Computed values

Cl_O in low-density a-InGaZnO$_4$ (4.75 g/cm³); HISS (remark: a learned potential made the glass; not checked against measurements; the sites that gave a value needn't be typical); standard deviation over sites of the Fermi level, counted upwards from the conduction band minimum, at which the ion takes two electrons and parts into a neutral O vacancy and a distant ion (charge +1) 0.19 eV
substitutional Cl on the O site in amorphous In-Zn-O (In:Zn = 1:5); DD-PBE0 (remark: a learned potential made the glass; not checked against measurements; the sites that gave a value needn't be typical; some of the neutral vacancies are shallow in r2SCAN, and may ionise in a larger cell); standard deviation over sites of the Fermi level, counted upwards from the conduction band minimum, at which the ion takes two electrons and parts into a neutral O vacancy and a distant ion (charge +1) 0.27 eV
substitutional F on the O site in amorphous Ga-Zn-O (Ga:Zn = 1:5); HSE06 (relaxed in HSE06) (remark: a learned potential made the glass; not checked against measurements); standard deviation over sites of the Fermi level, counted upwards from the conduction band minimum, at which the ion takes two electrons and parts into a neutral O vacancy and a distant ion (charge +1) 0.20 eV
Cl on O's site in amorphous Ga-Zn oxide (Ga:Zn = 1:1); DD-PBE0 (remark: a learned potential made the glass; not checked against measurements); standard deviation over sites of the Fermi level, counted upwards from the conduction band minimum, at which the ion takes two electrons and parts into a neutral O vacancy and a distant ion (charge +1) 0.39 eV
O-site F dopant in amorphous InGaZnO (In/Ga/Zn = 1/4/1); DFT-HSE06 (remark: a learned potential made the glass; not checked against measurements; some of the neutral vacancies are shallow in r2SCAN, and may ionise in a larger cell); standard deviation over sites of the Fermi level, counted upwards from the conduction band minimum, at which the ion takes two electrons and parts into a neutral O vacancy and a distant ion (charge +1) 0.28 eV